{"compound": "unmodified nickel (111)", "system": "ordered monolayer of the thiol C11H22S (R-SH → RS* + ½ H2, R = undec-10-enyl), coverage 5.5 molecules nm⁻², 2 per surface cell", "method": "rev-vdW-DF2", "count of tail torsion angles in the gauche state [per cell]": 0, "mean number of adsorbate–substrate bonds [per molecule]": 2.5, "mean bonding distance between sulfur in the molecule and nickel in the surface [Å]": 2.21}
{"compound": "unmodified palladium (111)", "system": "ordered monolayer of the carboxylic acid C5H10O2 (R-COOH → RCOO* + ½ H2, R = butyl), coverage 4.36 molecules nm⁻², 2 per surface cell", "method": "rev-vdW-DF2", "remark": "r2SCAN+rVV10's magnetism here may be an artefact", "count of tail torsion angles in the gauche state [per cell]": 0, "mean number of adsorbate–substrate bonds [per molecule]": 2, "mean bonding distance between oxygen in the molecule and palladium in the surface [Å]": 2.10}
{"compound": "bare hexagonal La2O3(0001)", "system": "ordered monolayer of the thiol C4H10S (R-SH → RS* + H*, R = butyl, H* on a surface anion), 2.99 molecules per nm², 2 per cell", "method": "rev-vdW-DF2", "remark": "includes a rearrangement of the surface", "count of tail torsion angles in the gauche state [per cell]": 0, "mean number of adsorbate–substrate bonds [per molecule]": 3, "mean bonding distance between sulfur in the molecule and lanthanum in the surface [Å]": 3.10}
{"compound": "bare β-Ga2O3(010)", "system": "ordered monolayer of the amine C8H19N (R-NH2 → RNH2*, R = octyl), 4.37 molecules per nm², 3 per cell", "method": "rev-vdW-DF2", "remark": "includes a rearrangement of the surface", "count of tail torsion angles in the gauche state [per cell]": 0, "mean number of adsorbate–substrate bonds [per molecule]": 1, "mean bonding distance between nitrogen in the molecule and gallium in the surface [Å]": 2.04}